DFT results

When the La-Zn-Al compound La6ZnAl5 (No. 65) is calculated with r²SCAN, the density is 5.18 g/cm³. When the Hf-Ti-Bi compound Hf3TiBi4 (No. 59) is calculated with r2SCAN+rVV10, the field gradient Vzz (Ti) is 2.88 ×10²¹ V/m², the field gradient's asymmetry (Ti) is 0.38, the quadrupole coupling size (Ti) is 17.2 MHz and the highest NQR line (Ti) is 3.63 MHz.